DFT results

Gd [Cmme]
functional: r2SCAN
Gd 5d orbital occupancy per atom: 2.1
occupied Gd 5d band centre relative to E$_F$: -1.01 eV
Gd 4f orbital occupancy per atom: 7.0
occupied Gd 4f band centre relative to E$_F$: -5.63 eV

TaBa$_2$O$_5$ [Pnma]
functional: r2SCAN
Ba 5p orbital occupancy per atom: 5.9
centre of gravity of the occupied Ba 5p states with respect to the top of the valence band: -10.39 eV
Ta 5d orbital occupancy per atom: 2.5
centre of gravity of the occupied Ta 5d states with respect to the top of the valence band: -2.88 eV
O 2p orbital occupancy per atom: 5.0
centre of gravity of the occupied O 2p states with respect to the top of the valence band: -1.64 eV

MoSbOF$_9$ [P2$_1$/c]
functional: r2SCAN+rVV10
Mo 4d orbital occupancy per atom: 3.1
centre of gravity of the occupied Mo 4d states with respect to the top of the valence band: -3.70 eV
Sb 5s orbital occupancy per atom: 0.6
centre of gravity of the occupied Sb 5s states with respect to the top of the valence band: -7.02 eV
Sb 5p orbital occupancy per atom: 0.8
centre of gravity of the occupied Sb 5p states with respect to the top of the valence band: -3.61 eV

Cr$_4$VTa [F-43m]
functional: r2SCAN
Ta 5d orbital occupancy per atom: 3.9
occupied Ta 5d band centre relative to E$_F$: -2.48 eV
V 3d orbital occupancy per atom: 3.8
occupied V 3d band centre relative to E$_F$: -1.88 eV
Cr 3d orbital occupancy per atom: 5.2
occupied Cr 3d band centre relative to E$_F$: -2.27 eV

Al$_2$Mg$_3$Sc$_2$ [Cmmm]
functional: r2SCAN
Sc 3d orbital occupancy per atom: 2.1
occupied Sc 3d band centre relative to E$_F$: -1.34 eV
Al 3p orbital occupancy per atom: 2.6
occupied Al 3p band centre relative to E$_F$: -2.75 eV

Bi2O2(SeO4) [Ccce]
functional: r2SCAN
O 2p orbital occupancy per atom: 4.9
centre of gravity of the occupied O 2p states with respect to the top of the valence band: -2.65 eV

SnAgCs$_2$Cl$_6$ [I4/mmm]
functional: r2SCAN+rVV10
Sn 5p orbital occupancy per atom: 1.6
Cl 3p orbital occupancy per atom: 5.6
occupied Cl 3p band centre relative to E$_F$: -3.73 eV

MnCa$_2$SbO$_6$ [P-1]
functional: r2SCAN+U
Mn 3d orbital occupancy per atom: 4.9
centre of gravity of the occupied Mn 3d states with respect to the top of the valence band: -3.43 eV
Sb 5s orbital occupancy per atom: 0.7
centre of gravity of the occupied Sb 5s states with respect to the top of the valence band: -8.42 eV
Sb 5p orbital occupancy per atom: 1.1
centre of gravity of the occupied Sb 5p states with respect to the top of the valence band: -5.15 eV

Sn$_3$La$_2$ [P-1]
functional: r2SCAN
La 5d orbital occupancy per atom: 2.2
occupied La 5d band centre relative to E$_F$: -2.04 eV
La 4f orbital occupancy per atom: 0.1
occupied La 4f band centre relative to E$_F$: -1.28 eV
Sn 5s orbital occupancy per atom: 1.4
occupied Sn 5s band centre relative to E$_F$: -7.18 eV

Ga$_5$PtLa$_3$O$_{14}$ [P321]
functional: r2SCAN
Ga 4s orbital occupancy per atom: 0.5
centre of gravity of the occupied Ga 4s states with respect to the top of the valence band: -6.07 eV
Ga 4p orbital occupancy per atom: 0.7
centre of gravity of the occupied Ga 4p states with respect to the top of the valence band: -3.96 eV
O 2p orbital occupancy per atom: 4.9
centre of gravity of the occupied O 2p states with respect to the top of the valence band: -2.91 eV

ZnYTlSe$_3$ [Cmcm]
functional: r2SCAN+rVV10
Tl 6s orbital occupancy per atom: 1.9
centre of gravity of the occupied Tl 6s states with respect to the top of the valence band: -4.32 eV
Tl 6p orbital occupancy per atom: 0.9
Y 4d orbital occupancy per atom: 1.9
Zn 3d orbital occupancy per atom: 10
centre of gravity of the occupied Zn 3d states with respect to the top of the valence band: -6.75 eV

Ag$_6$LuO$_8$Cl [Fm-3m]
functional: r2SCAN
Cl 3p orbital occupancy per atom: 5.7
occupied Cl 3p band centre relative to E$_F$: -1.81 eV
O 2p orbital occupancy per atom: 4.9
occupied O 2p band centre relative to E$_F$: -4.06 eV

NH$_4$Fe(HCO$_2$)Cl$_2$ [C2/c]
functional: r2SCAN+U+rVV10
C 2p orbital occupancy per atom: 1.9
centre of gravity of the occupied C 2p states with respect to the top of the valence band: -7.34 eV
O 2p orbital occupancy per atom: 4.8
centre of gravity of the occupied O 2p states with respect to the top of the valence band: -4.86 eV
Cl 3p orbital occupancy per atom: 5.7
centre of gravity of the occupied Cl 3p states with respect to the top of the valence band: -2.63 eV

C$_6$H$_8$AgBF$_4$N$_4$ [P-1]
functional: r2SCAN+rVV10
Ag 4d orbital occupancy per atom: 9.8
centre of gravity of the occupied Ag 4d states with respect to the top of the valence band: -2.17 eV
B 2p orbital occupancy per atom: 0.8
centre of gravity of the occupied B 2p states with respect to the top of the valence band: -7.42 eV
C 2p orbital occupancy per atom: 2.9
centre of gravity of the occupied C 2p states with respect to the top of the valence band: -5.22 eV

Co$_2$LiCl$_6$ [C2/c]
functional: r2SCAN+U+rVV10
Co 3d orbital occupancy per atom: 7.1
occupied Co 3d band centre relative to E$_F$: -3.58 eV
Cl 3p orbital occupancy per atom: 5.5
occupied Cl 3p band centre relative to E$_F$: -1.99 eV

Ta$_3$TiC$_2$As$_2$ [P3m1]
functional: r2SCAN
As 4s orbital occupancy per atom: 1.5
occupied As 4s band centre relative to E$_F$: -12.16 eV
As 4p orbital occupancy per atom: 3.7
occupied As 4p band centre relative to E$_F$: -4.22 eV

Ga2(SO4)(TeO3)(OH)2 [P21/m]
functional: r2SCAN+rVV10
O 2p orbital occupancy per atom: 4.9
centre of gravity of the occupied O 2p states with respect to the top of the valence band: -2.78 eV

Sr3PdBi2 [Pnma]
functional: r2SCAN+rVV10
Pd 4d orbital occupancy per atom: 9.6
centre of gravity of the occupied Pd 4d states with respect to the top of the valence band: -2.60 eV
Bi 6s orbital occupancy per atom: 1.8
centre of gravity of the occupied Bi 6s states with respect to the top of the valence band: -10.56 eV
Bi 6p orbital occupancy per atom: 4.7
centre of gravity of the occupied Bi 6p states with respect to the top of the valence band: -1.96 eV

GaRu$_6$Mn$_5$ [Cmmm]
functional: r2SCAN
Mn 3d orbital occupancy per atom: 5.5
occupied Mn 3d band centre relative to E$_F$: -2.76 eV
Ru 4d orbital occupancy per atom: 7.4
occupied Ru 4d band centre relative to E$_F$: -2.62 eV
Ga 4s orbital occupancy per atom: 1.2
occupied Ga 4s band centre relative to E$_F$: -7.23 eV

AlAgLi$_2$ [F-43m]
functional: r2SCAN
Ag 4d orbital occupancy per atom: 9.8
occupied Ag 4d band centre relative to E$_F$: -5.29 eV
Al 3p orbital occupancy per atom: 2.9
occupied Al 3p band centre relative to E$_F$: -2.00 eV

SnKCsI$_4$ [I4mm]
functional: r2SCAN+rVV10
Cs 5p orbital occupancy per atom: 6.0
centre of gravity of the occupied Cs 5p states with respect to the top of the valence band: -8.96 eV
K 3p orbital occupancy per atom: 6.0
centre of gravity of the occupied K 3p states with respect to the top of the valence band: -14.81 eV
Sn 5s orbital occupancy per atom: 1.9
centre of gravity of the occupied Sn 5s states with respect to the top of the valence band: -6.15 eV

Pd$_2$BaGeSe$_4$ [I-42m]
functional: r2SCAN+rVV10
Ba 5p orbital occupancy per atom: 6.0
occupied Ba 5p band centre relative to E$_F$: -12.99 eV
Pd 4d orbital occupancy per atom: 9.2
occupied Pd 4d band centre relative to E$_F$: -2.34 eV
Ge 4s orbital occupancy per atom: 1.4
occupied Ge 4s band centre relative to E$_F$: -9.86 eV

CuMn$_7$P$_{12}$O$_{48}$ [P1]
functional: r2SCAN+U
Cu 3d orbital occupancy per atom: 8.9
occupied Cu 3d band centre relative to E$_F$: -4.86 eV
Mn 3d orbital occupancy per atom: 4.7
occupied Mn 3d band centre relative to E$_F$: -4.27 eV
P 3p orbital occupancy per atom: 1.0
occupied P 3p band centre relative to E$_F$: -5.13 eV

Zn$_2$Rh$_4$TiGe [P4/mmm]
functional: r2SCAN
Ti 3d orbital occupancy per atom: 2.8
occupied Ti 3d band centre relative to E$_F$: -3.09 eV
Rh 4d orbital occupancy per atom: 8.5
occupied Rh 4d band centre relative to E$_F$: -3.23 eV
Zn 3d orbital occupancy per atom: 10
occupied Zn 3d band centre relative to E$_F$: -7.69 eV

Pu$_3$CuRb$_2$O$_{12}$ [P-1]
functional: r2SCAN+U
Pu 5f orbital occupancy per atom: 4.8
centre of gravity of the occupied Pu 5f states with respect to the top of the valence band: -2.31 eV
O 2p orbital occupancy per atom: 4.5
centre of gravity of the occupied O 2p states with respect to the top of the valence band: -2.92 eV

Cu$_2$Zr$_9$P$_4$ [P4/mbm]
functional: r2SCAN
Zr 4d orbital occupancy per atom: 3.2
occupied Zr 4d band centre relative to E$_F$: -1.79 eV
Cu 3d orbital occupancy per atom: 9.6
occupied Cu 3d band centre relative to E$_F$: -3.71 eV
P 3p orbital occupancy per atom: 3.8
occupied P 3p band centre relative to E$_F$: -4.09 eV

InMgNa$_2$ [F-43m]
functional: r2SCAN
In 5s orbital occupancy per atom: 1.6
occupied In 5s band centre relative to E$_F$: -5.21 eV
In 5p orbital occupancy per atom: 3.3
occupied In 5p band centre relative to E$_F$: -1.38 eV

AgPt$_2$NiSc$_4$ [R-3m]
functional: r2SCAN
Sc 3d orbital occupancy per atom: 1.9
occupied Sc 3d band centre relative to E$_F$: -2.51 eV
Ni 3d orbital occupancy per atom: 8.9
occupied Ni 3d band centre relative to E$_F$: -1.88 eV
Pt 5d orbital occupancy per atom: 9.0
occupied Pt 5d band centre relative to E$_F$: -3.92 eV

Y$_8$Ge$_3$PSe$_3$ [R-3m]
functional: r2SCAN+rVV10
P 3p orbital occupancy per atom: 4.0
occupied P 3p band centre relative to E$_F$: -3.04 eV
Se 4p orbital occupancy per atom: 4.6
occupied Se 4p band centre relative to E$_F$: -4.46 eV

Au2ZrGa [Fm-3m]
functional: r2SCAN
Au 5d orbital occupancy per atom: 9.5
occupied Au 5d band centre relative to E$_F$: -5.61 eV
Zr 4d orbital occupancy per atom: 3.1
occupied Zr 4d band centre relative to E$_F$: -3.32 eV
Ga 4s orbital occupancy per atom: 1.3
occupied Ga 4s band centre relative to E$_F$: -7.22 eV

MnCuOSe [P4/nmm]
functional: r2SCAN
Cu 3d orbital occupancy per atom: 9.2
centre of gravity of the occupied Cu 3d states with respect to the top of the valence band: -3.06 eV
Mn 3d orbital occupancy per atom: 5.3
centre of gravity of the occupied Mn 3d states with respect to the top of the valence band: -4.07 eV
O 2p orbital occupancy per atom: 5.2
centre of gravity of the occupied O 2p states with respect to the top of the valence band: -4.55 eV

Ge [P4$_2$/mnm]
functional: r2SCAN
Ge 4s orbital occupancy per atom: 1.3
centre of gravity of the occupied Ge 4s states with respect to the top of the valence band: -8.36 eV
Ge 4p orbital occupancy per atom: 2.7
centre of gravity of the occupied Ge 4p states with respect to the top of the valence band: -2.85 eV